{"formula": "the gas-phase reaction HfI4 + HOSiH2OSiH2OH → Hf(OSiH2OSiH2OH)I3 + HI", "case": "second reactant: a molecular model of a pair of neighbouring silanols; surface modeled: silica", "xc": "ωB97X-D3(BJ)", "H-O Mayer bond order (longer reacting bond in the second reactant)": 0.93}